compound & symmetry & theory & result \\
\hline
Cu7Ag & Pmmm & r²SCAN & magnetic moment 0.00 Bohr magnetons per atom \\
NbRu5 & Cmmm & r²SCAN & incompressibility 294 GPa \\